Q: What does r2SCAN+DMFT at 600 K with a fixed double counting give for τ-Ti2Co21B6 (double counting: fixed, kelvin: 600)?
A: The magnetic-ion contribution to the states at the poorer edge of the DMFT gap (0 if there is no gap or a wide band sets it) is 0.00 %.

Q: What does DFT-PBEsol give for the (170) face of orthorhombic NbMoB (niobium molybdenum boride) [Cmcm]?
A: The specific surface energy is 3.4 J/m².